First-principles data

DFT (PBE) gives HfGeSi4N8 (I-4) (+1% uniaxial strain along [001]) an electron effective mass m* of 0.55 m_0.